Within binary-encounter-Bethe (BEB) theory on Hartree-Fock orbitals with an ωB97M-V threshold, gaseous NiH2 (name: nickel dihydride) (remark: not checked against measurements; its ionization threshold is unsure; Hartree-Fock's electronic state may differ from DFT's; a ground state's spin is unsure) is found to have a 10 eV total electron ionisation (EI) cross-section of 0.00517 Å², a 12 eV total electron ionisation (EI) cross-section of 0.250 Å², a 15 eV total electron ionisation (EI) cross-section of 0.919 Å², a 20 eV total electron ionisation (EI) cross-section of 1.86 Å², a 30 eV total electron ionisation (EI) cross-section of 3.10 Å² and a 50 eV total electron ionisation (EI) cross-section of 3.98 Å². Within binary-encounter-Bethe (BEB) theory on Hartree-Fock orbitals with an ωB97M-V threshold, gaseous YMeCl2 (name: dichloro(methyl)yttrium) (remark: not checked against measurements; Hartree-Fock's electronic state may differ from DFT's) is found to have a 10 eV total electron ionisation (EI) cross-section of 0.0605 Å², a 12 eV total electron ionisation (EI) cross-section of 0.376 Å², a 15 eV total electron ionisation (EI) cross-section of 2.19 Å², a 20 eV total electron ionisation (EI) cross-section of 5.70 Å², a 30 eV total electron ionisation (EI) cross-section of 9.87 Å² and a 50 eV total electron ionisation (EI) cross-section of 13.1 Å². gaseous Zr(SiCl3)Cl3 (name: trichloro(trichlorosilyl)zirconium) was studied in binary-encounter-Bethe (BEB) theory on Hartree-Fock orbitals with an ωB97M-V threshold (remark: not checked against measurements; Hartree-Fock's electronic state may differ from DFT's), where its 10 eV total electron ionisation (EI) cross-section equals 0.0328 Å², its 12 eV total electron ionisation (EI) cross-section equals 0.365 Å², its 15 eV total electron ionisation (EI) cross-section equals 2.12 Å², its 20 eV total electron ionisation (EI) cross-section equals 8.15 Å², its 30 eV total electron ionisation (EI) cross-section equals 16.1 Å² and its 50 eV total electron ionisation (EI) cross-section equals 22.4 Å². Within binary-encounter-Bethe (BEB) theory on Hartree-Fock orbitals with an ωB97M-V threshold, gaseous SiEtF2 (name: ethyldifluorosilicon) (remark: not checked against measurements) is found to have a 10 eV total electron ionisation (EI) cross-section of 0.155 Å², a 12 eV total electron ionisation (EI) cross-section of 0.363 Å², a 15 eV total electron ionisation (EI) cross-section of 0.843 Å², a 20 eV total electron ionisation (EI) cross-section of 2.44 Å², a 30 eV total electron ionisation (EI) cross-section of 5.57 Å² and a 50 eV total electron ionisation (EI) cross-section of 8.52 Å². gaseous GeCl2(OEt) (name: dichloro(ethoxo)germanium) was studied in binary-encounter-Bethe (BEB) theory on Hartree-Fock orbitals with an ωB97M-V threshold (remark: not checked against measurements), where its 10 eV total electron ionisation (EI) cross-section equals 0.0882 Å², its 12 eV total electron ionisation (EI) cross-section equals 0.279 Å², its 15 eV total electron ionisation (EI) cross-section equals 1.47 Å², its 20 eV total electron ionisation (EI) cross-section equals 4.87 Å², its 30 eV total electron ionisation (EI) cross-section equals 9.93 Å² and its 50 eV total electron ionisation (EI) cross-section equals 14.3 Å². Within binary-encounter-Bethe (BEB) theory on Hartree-Fock orbitals with an ωB97M-V threshold, gaseous SnH(CF3) (name: hydrido(trifluoromethyl)tin) (remark: not checked against measurements) is found to have a 10 eV total electron ionisation (EI) cross-section of 0.111 Å², a 12 eV total electron ionisation (EI) cross-section of 0.547 Å², a 15 eV total electron ionisation (EI) cross-section of 1.34 Å², a 20 eV total electron ionisation (EI) cross-section of 2.62 Å², a 30 eV total electron ionisation (EI) cross-section of 5.09 Å² and a 50 eV total electron ionisation (EI) cross-section of 7.38 Å². gaseous FeCl(CO)4 (name: tetracarbonylchloroiron) was studied in binary-encounter-Bethe (BEB) theory on Hartree-Fock orbitals with an ωB97M-V threshold (remark: not checked against measurements; Hartree-Fock's electronic state may differ from DFT's), where its 10 eV total electron ionisation (EI) cross-section equals 0.127 Å², its 12 eV total electron ionisation (EI) cross-section equals 0.397 Å², its 15 eV total electron ionisation (EI) cross-section equals 1.42 Å², its 20 eV total electron ionisation (EI) cross-section equals 3.44 Å², its 30 eV total electron ionisation (EI) cross-section equals 8.12 Å² and its 50 eV total electron ionisation (EI) cross-section equals 13.0 Å². Within binary-encounter-Bethe (BEB) theory on Hartree-Fock orbitals with an ωB97M-V threshold, gaseous Se(OMe)2 (name: dimethoxoselenium) (remark: not checked against measurements) is found to have a 10 eV total electron ionisation (EI) cross-section of 0.285 Å², a 12 eV total electron ionisation (EI) cross-section of 0.714 Å², a 15 eV total electron ionisation (EI) cross-section of 1.72 Å², a 20 eV total electron ionisation (EI) cross-section of 3.98 Å², a 30 eV total electron ionisation (EI) cross-section of 7.76 Å² and a 50 eV total electron ionisation (EI) cross-section of 11.1 Å². gaseous WOBr2 (name: dibromooxotungsten) was studied in binary-encounter-Bethe (BEB) theory on Hartree-Fock orbitals with an ωB97M-V threshold (remark: not checked against measurements; Hartree-Fock's electronic state may differ from DFT's; a ground state's spin is unsure), where its 10 eV total electron ionisation (EI) cross-section equals 0.0957 Å², its 12 eV total electron ionisation (EI) cross-section equals 0.298 Å², its 15 eV total electron ionisation (EI) cross-section equals 1.92 Å², its 20 eV total electron ionisation (EI) cross-section equals 5.13 Å², its 30 eV total electron ionisation (EI) cross-section equals 9.15 Å² and its 50 eV total electron ionisation (EI) cross-section equals 12.2 Å². Within binary-encounter-Bethe (BEB) theory on Hartree-Fock orbitals with an ωB97M-V threshold, gaseous AlMe2(CH2Ph) (name: (benzyl)dimethylaluminium) (remark: not checked against measurements) is found to have a 10 eV total electron ionisation (EI) cross-section of 0.585 Å², a 12 eV total electron ionisation (EI) cross-section of 1.65 Å², a 15 eV total electron ionisation (EI) cross-section of 3.90 Å², a 20 eV total electron ionisation (EI) cross-section of 9.26 Å², a 30 eV total electron ionisation (EI) cross-section of 16.9 Å² and a 50 eV total electron ionisation (EI) cross-section of 23.0 Å². gaseous RuCpCl(CO)2 (name: dicarbonylchloro(cyclopentadienyl)ruthenium) was studied in binary-encounter-Bethe (BEB) theory on Hartree-Fock orbitals with an ωB97M-V threshold (remark: not checked against measurements; Hartree-Fock's electronic state may differ from DFT's), where its 10 eV total electron ionisation (EI) cross-section equals 0.319 Å², its 12 eV total electron ionisation (EI) cross-section equals 1.30 Å², its 15 eV total electron ionisation (EI) cross-section equals 3.46 Å², its 20 eV total electron ionisation (EI) cross-section equals 7.63 Å², its 30 eV total electron ionisation (EI) cross-section equals 14.7 Å² and its 50 eV total electron ionisation (EI) cross-section equals 21.1 Å². Within binary-encounter-Bethe (BEB) theory on Hartree-Fock orbitals with an ωB97M-V threshold, gaseous BiBr2 (name: bismuth dibromide) (remark: not checked against measurements) is found to have a 10 eV total electron ionisation (EI) cross-section of 0.302 Å², a 12 eV total electron ionisation (EI) cross-section of 1.05 Å², a 15 eV total electron ionisation (EI) cross-section of 3.51 Å², a 20 eV total electron ionisation (EI) cross-section of 6.84 Å², a 30 eV total electron ionisation (EI) cross-section of 10.5 Å² and a 50 eV total electron ionisation (EI) cross-section of 12.7 Å². gaseous CrI3 (name: chromium triiodide) was studied in binary-encounter-Bethe (BEB) theory on Hartree-Fock orbitals with an ωB97M-V threshold (remark: not checked against measurements; its ionization threshold is unsure; Hartree-Fock's electronic state may differ from DFT's), where its 10 eV total electron ionisation (EI) cross-section equals 0.238 Å², its 12 eV total electron ionisation (EI) cross-section equals 2.12 Å², its 15 eV total electron ionisation (EI) cross-section equals 5.47 Å², its 20 eV total electron ionisation (EI) cross-section equals 10.1 Å², its 30 eV total electron ionisation (EI) cross-section equals 15.1 Å² and its 50 eV total electron ionisation (EI) cross-section equals 17.9 Å². gaseous InMe3(PMe3) (name: trimethyl(trimethylphosphine)indium) was studied in binary-encounter-Bethe (BEB) theory on Hartree-Fock orbitals with an ωB97M-V threshold (remark: not checked against measurements), where its 10 eV total electron ionisation (EI) cross-section equals 0.814 Å², its 12 eV total electron ionisation (EI) cross-section equals 1.97 Å², its 15 eV total electron ionisation (EI) cross-section equals 4.25 Å², its 20 eV total electron ionisation (EI) cross-section equals 9.91 Å², its 30 eV total electron ionisation (EI) cross-section equals 18.0 Å² and its 50 eV total electron ionisation (EI) cross-section equals 24.6 Å². gaseous AgMe (name: methylsilver) was studied in binary-encounter-Bethe (BEB) theory on Hartree-Fock orbitals with an ωB97M-V threshold (remark: not checked against measurements; Hartree-Fock's electronic state may differ from DFT's), where its 10 eV total electron ionisation (EI) cross-section equals 0.347 Å², its 12 eV total electron ionisation (EI) cross-section equals 0.768 Å², its 15 eV total electron ionisation (EI) cross-section equals 1.59 Å², its 20 eV total electron ionisation (EI) cross-section equals 3.45 Å², its 30 eV total electron ionisation (EI) cross-section equals 5.91 Å² and its 50 eV total electron ionisation (EI) cross-section equals 7.93 Å². gaseous HfCl3 (name: hafnium trichloride) was studied in binary-encounter-Bethe (BEB) theory on Hartree-Fock orbitals with an ωB97M-V threshold (remark: not checked against measurements; Hartree-Fock's electronic state may differ from DFT's), where its 10 eV total electron ionisation (EI) cross-section equals 0.248 Å², its 12 eV total electron ionisation (EI) cross-section equals 0.483 Å², its 15 eV total electron ionisation (EI) cross-section equals 1.72 Å², its 20 eV total electron ionisation (EI) cross-section equals 5.14 Å², its 30 eV total electron ionisation (EI) cross-section equals 9.28 Å² and its 50 eV total electron ionisation (EI) cross-section equals 12.4 Å². gaseous GaH3(NHMe2) (name: (dimethylamine)trihydridogallium) was studied in binary-encounter-Bethe (BEB) theory on Hartree-Fock orbitals with an ωB97M-V threshold (remark: not checked against measurements), where its 10 eV total electron ionisation (EI) cross-section equals 0.0495 Å², its 12 eV total electron ionisation (EI) cross-section equals 0.760 Å², its 15 eV total electron ionisation (EI) cross-section equals 1.95 Å², its 20 eV total electron ionisation (EI) cross-section equals 4.49 Å², its 30 eV total electron ionisation (EI) cross-section equals 8.28 Å² and its 50 eV total electron ionisation (EI) cross-section equals 11.4 Å². Within binary-encounter-Bethe (BEB) theory on Hartree-Fock orbitals with an ωB97M-V threshold, gaseous OsI3 (name: osmium triiodide) (remark: not checked against measurements; Hartree-Fock's electronic state may differ from DFT's) is found to have a 10 eV total electron ionisation (EI) cross-section of 0.195 Å², a 12 eV total electron ionisation (EI) cross-section of 1.69 Å², a 15 eV total electron ionisation (EI) cross-section of 5.28 Å², a 20 eV total electron ionisation (EI) cross-section of 10.4 Å², a 30 eV total electron ionisation (EI) cross-section of 16.0 Å² and a 50 eV total electron ionisation (EI) cross-section of 19.5 Å². Within binary-encounter-Bethe (BEB) theory on Hartree-Fock orbitals with an ωB97M-V threshold, gaseous SiCl3(dmp) (name: trichloro(3-dimethylaminopropyl)silane) (remark: not checked against measurements) is found to have a 10 eV total electron ionisation (EI) cross-section of 0.215 Å², a 12 eV total electron ionisation (EI) cross-section of 0.536 Å², a 15 eV total electron ionisation (EI) cross-section of 2.67 Å², a 20 eV total electron ionisation (EI) cross-section of 8.60 Å², a 30 eV total electron ionisation (EI) cross-section of 17.4 Å² and a 50 eV total electron ionisation (EI) cross-section of 24.9 Å². Within binary-encounter-Bethe (BEB) theory on Hartree-Fock orbitals with an ωB97M-V threshold, gaseous AlMe3 (name: trimethylaluminium (TMA)) (remark: not checked against measurements) is found to have a 10 eV total electron ionisation (EI) cross-section of 0.0606 Å², a 12 eV total electron ionisation (EI) cross-section of 0.683 Å², a 15 eV total electron ionisation (EI) cross-section of 1.83 Å², a 20 eV total electron ionisation (EI) cross-section of 5.02 Å², a 30 eV total electron ionisation (EI) cross-section of 9.10 Å² and a 50 eV total electron ionisation (EI) cross-section of 12.1 Å². gaseous nPrSH (name: 1-propanethiol) was studied in binary-encounter-Bethe (BEB) theory on Hartree-Fock orbitals with an ωB97M-V threshold (remark: not checked against measurements), where its 10 eV total electron ionisation (EI) cross-section equals 0.168 Å², its 12 eV total electron ionisation (EI) cross-section equals 0.591 Å², its 15 eV total electron ionisation (EI) cross-section equals 1.75 Å², its 20 eV total electron ionisation (EI) cross-section equals 4.44 Å², its 30 eV total electron ionisation (EI) cross-section equals 8.34 Å² and its 50 eV total electron ionisation (EI) cross-section equals 11.5 Å². gaseous Se(OEt)2 (name: diethoxoselenium) was studied in binary-encounter-Bethe (BEB) theory on Hartree-Fock orbitals with an ωB97M-V threshold (remark: not checked against measurements), where its 10 eV total electron ionisation (EI) cross-section equals 0.350 Å², its 12 eV total electron ionisation (EI) cross-section equals 0.800 Å², its 15 eV total electron ionisation (EI) cross-section equals 2.06 Å², its 20 eV total electron ionisation (EI) cross-section equals 5.47 Å², its 30 eV total electron ionisation (EI) cross-section equals 10.9 Å² and its 50 eV total electron ionisation (EI) cross-section equals 15.8 Å². Within binary-encounter-Bethe (BEB) theory on Hartree-Fock orbitals with an ωB97M-V threshold, gaseous SiCl(OMe) (name: chloro(methoxo)silicon) (remark: not checked against measurements) is found to have a 10 eV total electron ionisation (EI) cross-section of 0.0392 Å², a 12 eV total electron ionisation (EI) cross-section of 0.423 Å², a 15 eV total electron ionisation (EI) cross-section of 1.50 Å², a 20 eV total electron ionisation (EI) cross-section of 3.72 Å², a 30 eV total electron ionisation (EI) cross-section of 7.00 Å² and a 50 eV total electron ionisation (EI) cross-section of 9.66 Å². Within binary-encounter-Bethe (BEB) theory on Hartree-Fock orbitals with an ωB97M-V threshold, gaseous Rh(OAc)3 (name: tris(acetato)rhodium) (remark: not checked against measurements; its ionization threshold is unsure; Hartree-Fock's electronic state may differ from DFT's) is found to have a 10 eV total electron ionisation (EI) cross-section of 0.0756 Å², a 12 eV total electron ionisation (EI) cross-section of 0.265 Å², a 15 eV total electron ionisation (EI) cross-section of 1.24 Å², a 20 eV total electron ionisation (EI) cross-section of 5.26 Å², a 30 eV total electron ionisation (EI) cross-section of 13.1 Å² and a 50 eV total electron ionisation (EI) cross-section of 20.9 Å². Within binary-encounter-Bethe (BEB) theory on Hartree-Fock orbitals with an ωB97M-V threshold, gaseous ReS3 (name: rhenium trisulfide) (remark: not checked against measurements; its ionization threshold is unsure; Hartree-Fock's electronic state may differ from DFT's) is found to have a 10 eV total electron ionisation (EI) cross-section of 0.113 Å², a 12 eV total electron ionisation (EI) cross-section of 0.823 Å², a 15 eV total electron ionisation (EI) cross-section of 2.83 Å², a 20 eV total electron ionisation (EI) cross-section of 6.54 Å², a 30 eV total electron ionisation (EI) cross-section of 10.9 Å² and a 50 eV total electron ionisation (EI) cross-section of 14.0 Å². Within binary-encounter-Bethe (BEB) theory on Hartree-Fock orbitals with an ωB97M-V threshold, gaseous Mo(O)HCl (name: chlorohydridooxomolybdenum) (remark: not checked against measurements; Hartree-Fock's electronic state may differ from DFT's) is found to have a 10 eV total electron ionisation (EI) cross-section of 0.0187 Å², a 12 eV total electron ionisation (EI) cross-section of 0.163 Å², a 15 eV total electron ionisation (EI) cross-section of 0.966 Å², a 20 eV total electron ionisation (EI) cross-section of 3.04 Å², a 30 eV total electron ionisation (EI) cross-section of 5.86 Å² and a 50 eV total electron ionisation (EI) cross-section of 8.15 Å². Within binary-encounter-Bethe (BEB) theory on Hartree-Fock orbitals with an ωB97M-V threshold, gaseous As2 (name: diarsenic) (remark: not checked against measurements) is found to have a 10 eV total electron ionisation (EI) cross-section of 0.243 Å², a 12 eV total electron ionisation (EI) cross-section of 1.59 Å², a 15 eV total electron ionisation (EI) cross-section of 3.37 Å², a 20 eV total electron ionisation (EI) cross-section of 5.50 Å², a 30 eV total electron ionisation (EI) cross-section of 7.72 Å² and a 50 eV total electron ionisation (EI) cross-section of 8.66 Å². gaseous AsMe2(SMe) (name: (methanethiolato)dimethylarsine) was studied in binary-encounter-Bethe (BEB) theory on Hartree-Fock orbitals with an ωB97M-V threshold (remark: not checked against measurements), where its 10 eV total electron ionisation (EI) cross-section equals 0.520 Å², its 12 eV total electron ionisation (EI) cross-section equals 1.49 Å², its 15 eV total electron ionisation (EI) cross-section equals 3.37 Å², its 20 eV total electron ionisation (EI) cross-section equals 7.18 Å², its 30 eV total electron ionisation (EI) cross-section equals 12.4 Å² and its 50 eV total electron ionisation (EI) cross-section equals 16.2 Å². gaseous Ni(OH) (name: hydroxonickel) was studied in binary-encounter-Bethe (BEB) theory on Hartree-Fock orbitals with an ωB97M-V threshold (remark: not checked against measurements; Hartree-Fock's electronic state may differ from DFT's), where its 10 eV total electron ionisation (EI) cross-section equals 0.211 Å², its 12 eV total electron ionisation (EI) cross-section equals 0.479 Å², its 15 eV total electron ionisation (EI) cross-section equals 1.07 Å², its 20 eV total electron ionisation (EI) cross-section equals 2.00 Å², its 30 eV total electron ionisation (EI) cross-section equals 3.38 Å² and its 50 eV total electron ionisation (EI) cross-section equals 4.58 Å². Within binary-encounter-Bethe (BEB) theory on Hartree-Fock orbitals with an ωB97M-V threshold, gaseous MoCl4 (name: molybdenum tetrachloride) (remark: not checked against measurements; Hartree-Fock's electronic state may differ from DFT's) is found to have a 10 eV total electron ionisation (EI) cross-section of 0.115 Å², a 12 eV total electron ionisation (EI) cross-section of 0.397 Å², a 15 eV total electron ionisation (EI) cross-section of 1.50 Å², a 20 eV total electron ionisation (EI) cross-section of 5.41 Å², a 30 eV total electron ionisation (EI) cross-section of 10.6 Å² and a 50 eV total electron ionisation (EI) cross-section of 14.8 Å². gaseous AsH2(iPr) (name: isopropylarsine) was studied in binary-encounter-Bethe (BEB) theory on Hartree-Fock orbitals with an ωB97M-V threshold (remark: not checked against measurements), where its 10 eV total electron ionisation (EI) cross-section equals 0.174 Å², its 12 eV total electron ionisation (EI) cross-section equals 0.670 Å², its 15 eV total electron ionisation (EI) cross-section equals 2.01 Å², its 20 eV total electron ionisation (EI) cross-section equals 4.97 Å², its 30 eV total electron ionisation (EI) cross-section equals 9.14 Å² and its 50 eV total electron ionisation (EI) cross-section equals 12.3 Å². Within binary-encounter-Bethe (BEB) theory on Hartree-Fock orbitals with an ωB97M-V threshold, gaseous MoF4(NH2) (name: amidotetrafluoromolybdenum) (remark: not checked against measurements; Hartree-Fock's electronic state may differ from DFT's) is found to have a 10 eV total electron ionisation (EI) cross-section of 0.00354 Å², a 12 eV total electron ionisation (EI) cross-section of 0.113 Å², a 15 eV total electron ionisation (EI) cross-section of 0.329 Å², a 20 eV total electron ionisation (EI) cross-section of 1.19 Å², a 30 eV total electron ionisation (EI) cross-section of 4.10 Å² and a 50 eV total electron ionisation (EI) cross-section of 7.28 Å².